Computed values

Within PBEsol, tetragonal InAl4AgSe8 [P-42m, tetragonal] is found to have a bulk modulus of 37 GPa. tetragonal GaAgMg2Ba [I4mm, tetragonal] was studied in MACE-MPA-0 (machine-learned potential), where its bulk modulus equals 34 GPa. monoclinic Ni4Co5Ru [Pm, monoclinic] was studied in MACE-MPA-0 (machine-learned potential), where its bulk modulus equals 215 GPa. Within PET-OMat-S (machine-learned potential), tetragonal Co2PdGe2 [P4/mbm, tetragonal] is found to have a bulk modulus of 170 GPa. Within SevenNet-0+D3(BJ) (machine-learned potential), triclinic In4SeS3 [P1, triclinic] (remark: doubtful: it relaxed to a cell whose proportions differ from the given one's by over 8%) is found to have a bulk modulus of 36 GPa. Within PBEsol, tetragonal SnPb3S2Se2 [P4/mmm, tetragonal] is found to have a bulk modulus of 57 GPa. Mg3NiO4 [Cmmm] was studied in MACE-MPA-0 (machine-learned potential), where its bulk modulus equals 159 GPa. HfTiN2 [C2/m] was studied in PET-OMat-S (machine-learned potential), where its bulk modulus equals 245 GPa. Within PBEsol, Hf2RuSi2 [C2/m] is found to have a bulk modulus of 182 GPa. monoclinic Au7Pd3 [C2/m, monoclinic] was studied in EAM (force field), where its bulk modulus equals 174 GPa. tetragonal Ni3RuLa2Si4 [P-4m2, tetragonal] was studied in PBEsol, where its bulk modulus equals 142 GPa. tetragonal AlFe5Ti4 [P4/mmm, tetragonal] was studied in EAM (force field), where its bulk modulus equals 120 GPa. Within HSE06+D3(BJ), monoclinic GaAl5Te6 [Cm, monoclinic] is found to have a bulk modulus of 31 GPa. Within rVV10, monoclinic Bi2NiF8 [C2/m, monoclinic] (remark: not the ground state) is found to have a bulk modulus of 58 GPa. Within PBEsol, orthorhombic ZnZr2HfO [Cmc21, orthorhombic] is found to have a bulk modulus of 149 GPa. Within PET-OMat-S (machine-learned potential), tetragonal PtFeSc2 [P4/mmm, tetragonal] is found to have a bulk modulus of 124 GPa. Within PET-OMat-S (machine-learned potential), K2Al2SeS3 [P1] is found to have a bulk modulus of 15 GPa. W2Mo5 [I4/mmm] was studied in PBEsol, where its bulk modulus equals 292 GPa. monoclinic Al6Pd5 [C2/m, monoclinic] was studied in PET-MAD-S 1.6 (machine-learned potential), where its bulk modulus equals 137 GPa. monoclinic ZnAg2Si2 [C2/m, monoclinic] was studied in r²SCAN, where its bulk modulus equals 85 GPa. Within vdW-DF2, tetragonal AlMg2NaS4 [I-42m, tetragonal] is found to have a bulk modulus of 49 GPa. AgHg2GaSeS3 [Cm] was studied in r²SCAN, where its bulk modulus equals 58 GPa. Within PET-OMat-S (machine-learned potential), monoclinic AgPd6Mn2 [C2/m, monoclinic] (remark: not the ground state) is found to have a bulk modulus of 124 GPa. V2OH4 [C2/m] was studied in PBEsol, where its bulk modulus equals 154 GPa. Within SevenNet-0 (machine-learned potential), tetragonal YLaBa8O10 [P4, tetragonal] is found to have a bulk modulus of 59 GPa. BaSr2Te3 [C2/c] was studied in HSE12s, where its bulk modulus equals 33 GPa. trigonal Cu3AgCo2 [P3m1, trigonal] was studied in PET-OMat-S (machine-learned potential), where its bulk modulus equals 142 GPa. HfZr6N7 [I4/mmm] was studied in PET-OMAD-S (machine-learned potential), where its bulk modulus equals 246 GPa. Within PET-OMat-S (machine-learned potential), tetragonal Al3In4N7 [I-4m2, tetragonal] is found to have a bulk modulus of 146 GPa. Within SevenNet-l3i5 (machine-learned potential), orthorhombic lithium manganate(V) (Li3MnO4) [Pmn21, orthorhombic] is found to have a bulk modulus of 63 GPa. trigonal Co7Ru5 [P3m1, trigonal] was studied in MACE-MPA-0 (machine-learned potential), where its bulk modulus equals 232 GPa. Within SevenNet-l3i5+D3(BJ) (machine-learned potential), monoclinic Sc4InTl3O8 [Pm, monoclinic] is found to have a bulk modulus of 47 GPa.